Calculated properties

Calculations on the Y–Ti complex (Y_Zr–Ti_Zr) in monoclinic ZrO₂ (charge 0, spin 1/2, about C1 symmetry, nucleus: O with 3 Zr at 2.05 to 2.17 Å, 2.7 Å from the atom with the most spin) with HSE06 (remark: a lower, rearranged state exists) yield a smallest-magnitude principal value of the ¹⁷O hyperfine tensor of 1.07 MHz, an intermediate-magnitude principal value of the ¹⁷O hyperfine tensor of 1.21 MHz, a principal component of A(¹⁷O) with the largest absolute value of -17.8 MHz and a core-polarization contribution to the ¹⁷O isotropic hyperfine coupling constant of 5.17 MHz.